1. the gas-phase dissociative electron attachment e⁻ + RhCp(CO)(PF3) → RhCp(PF3)⁻ + CO: B2GP-PLYP-D3(BJ)//ωB97X-D3(BJ) (remark: not checked against measurements) thermochemical threshold energy at 0 K 0.81 eV
2. the gas-phase dissociative ionization e⁻ + RuS2 → RuS + S⁺ + 2 e⁻: ωB97M-V//ωB97X-D3(BJ) (remark: not checked against measurements; a ground state's spin is unsure) thermochemical threshold energy at 0 K 13.78 eV
3. gas-phase negative ion formation via e⁻ + CHBrI → CBrI⁻ + H: PBE0-D3(BJ)//ωB97X-D3(BJ) (remark: not checked against measurements) thermochemical threshold energy at 0 K 1.71 eV
4. the gas-phase dissociative ionization e⁻ + BBr2I → BBr2 + I⁺ + 2 e⁻: CCSD(T)//ωB97X-D3(BJ) (remark: not checked against measurements) thermochemical threshold energy at 0 K 13.58 eV
5. O⁻ + AsH2⁺ ion-pair channel of gas-phase As(O)H2 under electron impact: CCSD(T)//ωB97X-D3(BJ) (remark: not checked against measurements) thermochemical threshold energy at 0 K 11.23 eV
6. gas-phase dissociative ionization e⁻ + PH2(tBu) → PH2⁺ + tBu + 2 e⁻: PBE0-D3(BJ)//ωB97X-D3(BJ) (remark: not checked against measurements) thermochemical threshold energy at 0 K 12.60 eV
7. gas-phase dissociative ionization e⁻ + MoCp(allyl)(CO) → MoCp(allyl)⁺ + CO + 2 e⁻: r²SCAN-D4//ωB97X-D3(BJ) (remark: not checked against measurements; a ground state's spin is unsure) thermochemical threshold energy at 0 K 8.11 eV
8. the gas-phase dissociative ionization e⁻ + Mo(C2H4) → Mo⁺ + C2H4 + 2 e⁻: ωB97M-V//ωB97X-D3(BJ) (remark: not checked against measurements) thermochemical threshold energy at 0 K 7.62 eV
9. gas-phase EI fragmentation CClBrI + e⁻ → [CClBr]⁺ + I + 2e⁻: ωB97M-V//ωB97X-D3(BJ) (remark: not checked against measurements) thermochemical threshold energy at 0 K 10.55 eV
10. the gas-phase dissociative electron attachment e⁻ + TiCpH → TiCp + H⁻: B2GP-PLYP-D3(BJ)//ωB97X-D3(BJ) (remark: not checked against measurements; a ground state's spin is unsure) thermochemical threshold energy at 0 K 2.60 eV
11. gas-phase electron-impact dissociative ionization WCl5 + e⁻ → Cl⁺ + WCl4 + 2e⁻: B2GP-PLYP-D3(BJ)//ωB97X-D3(BJ) (remark: not checked against measurements) thermochemical threshold energy at 0 K 15.76 eV
12. gas-phase ion-pair formation e⁻ + Mo(CO)4(PMe3) → Mo(CO)3(PMe3)⁻ + CO⁺ + e⁻: PBE0-D3(BJ)//ωB97X-D3(BJ) (remark: not checked against measurements) thermochemical threshold energy at 0 K 14.72 eV
13. gas-phase dissociative electron attachment e⁻ + Zr(CH2tBu)Cl3 → Zr(CH2tBu)Cl2⁻ + Cl: PBE0-D3(BJ)//ωB97X-D3(BJ) (remark: not checked against measurements; a ground state's spin is unsure) thermochemical threshold energy at 0 K 4.07 eV
14. gas-phase dissociative ionization e⁻ + AsH2(NEtMe) → AsH2 + NEtMe⁺ (rearranged) + 2 e⁻: r²SCAN-D4//ωB97X-D3(BJ) (remark: not checked against measurements) thermochemical threshold energy at 0 K 7.35 eV
15. reaction AsF(g) + e⁻ → As⁺(g) + F⁻(g) + e⁻: ωB97M-V//ωB97X-D3(BJ) (remark: not checked against measurements; an atom's spin-orbit lowering may be too small) thermochemical threshold energy at 0 K 10.51 eV
16. the gas-phase dissociative electron attachment e⁻ + InH2(NHMe) → InH(NHMe)⁻ + H: B2GP-PLYP-D3(BJ)//ωB97X-D3(BJ) (remark: not checked against measurements) thermochemical threshold energy at 0 K 1.43 eV
17. gas-phase dissociative ionization e⁻ + Al(iPr)Cl → AlCl + iPr⁺ + 2 e⁻: B2GP-PLYP-D3(BJ)//ωB97X-D3(BJ) (remark: not checked against measurements) thermochemical threshold energy at 0 K 8.39 eV
18. neutral loss of OH on electron ionization of gaseous TiF(OH)2 (products: TiF(OH)⁺ + OH + 2 e⁻): r²SCAN-D4//ωB97X-D3(BJ) (remark: not checked against measurements) thermochemical threshold energy at 0 K 12.45 eV
19. the gas-phase dissociative electron attachment e⁻ + GaMeBr2 → GaBr2 + CH3⁻: CCSD(T)//ωB97X-D3(BJ) (remark: not checked against measurements) thermochemical threshold energy at 0 K 3.10 eV
20. gas-phase dissociative ionization e⁻ + 4-ClC6H4NH2 → C6H4Cl (SMILES Clc1cc[c]cc1) + NH2⁺ + 2 e⁻, parent molecule: 4-chloroaniline: r²SCAN-D4//ωB97X-D3(BJ) thermochemical threshold energy at 0 K 15.28 eV
21. gas-phase dissociative electron attachment e⁻ + ZrCp2Me → ZrCp2 + CH3⁻: PBE0-D3(BJ)//ωB97X-D3(BJ) (remark: not checked against measurements) thermochemical threshold energy at 0 K 2.86 eV
22. Cl⁻ formation from gas-phase ClO by electron attachment with loss of atomic O: PBE0-D3(BJ)//ωB97X-D3(BJ) (remark: not checked against measurements) thermochemical threshold energy at 0 K -0.70 eV
23. the gas-phase dissociative electron attachment e⁻ + B(NMe2)2 → B(NMe2) + NMe2⁻: r²SCAN-D4//ωB97X-D3(BJ) (remark: not checked against measurements) thermochemical threshold energy at 0 K 3.02 eV
24. the gas-phase dissociative ionization e⁻ + MoO(NH2) → MoO + NH2⁺ + 2 e⁻: r²SCAN-D4//ωB97X-D3(BJ) (remark: not checked against measurements) thermochemical threshold energy at 0 K 14.97 eV
25. gas-phase dissociative electron attachment e⁻ + SiMe(NH2) → Si(NH2)⁻ + CH3: ωB97M-V//ωB97X-D3(BJ) (remark: not checked against measurements; a ground state's spin is unsure) thermochemical threshold energy at 0 K 3.25 eV
26. gas-phase electron-impact dissociative ionization InBr3(C2H4) + e⁻ → Br⁺ + InBr2(C2H4) + 2e⁻: CCSD(T)//ωB97X-D3(BJ) (remark: not checked against measurements) thermochemical threshold energy at 0 K 15.00 eV
27. the gas-phase dissociative electron attachment e⁻ + (SiMeCl2)2 → CH3SiClSiCl2CH3 + Cl⁻, parent molecule: 1,1,2,2-tetrachloro-1,2-dimethyldisilane: r²SCAN-D4//ωB97X-D3(BJ) (remark: not checked against measurements) thermochemical threshold energy at 0 K 1.04 eV
28. the gas-phase dissociative electron attachment e⁻ + SnH3(iPr) → SnH3 + iPr⁻: PBE0-D3(BJ)//ωB97X-D3(BJ) (remark: not checked against measurements) thermochemical threshold energy at 0 K 2.85 eV
29. gas-phase dissociative ionization e⁻ + YH(NHMe)2 → Y(NHMe)2⁺ + H + 2 e⁻: CCSD(T)//ωB97X-D3(BJ) (remark: not checked against measurements) thermochemical threshold energy at 0 K 8.37 eV
30. the gas-phase ion-pair formation e⁻ + InCl2(NH2) → InCl2⁺ + NH2⁻ + e⁻: ωB97M-V//ωB97X-D3(BJ) (remark: not checked against measurements) thermochemical threshold energy at 0 K 10.37 eV
31. gas-phase electron-impact dissociative ionization CoFCl + e⁻ → Cl⁺ + CoF + 2e⁻: PBE0-D3(BJ)//ωB97X-D3(BJ) (remark: not checked against measurements; a ground state's spin is unsure) thermochemical threshold energy at 0 K 17.34 eV
32. the gas-phase dissociative electron attachment e⁻ + MoF4(NH2) → MoF3(NH2)⁻ + F: ωB97M-V//ωB97X-D3(BJ) (remark: not checked against measurements) thermochemical threshold energy at 0 K 2.94 eV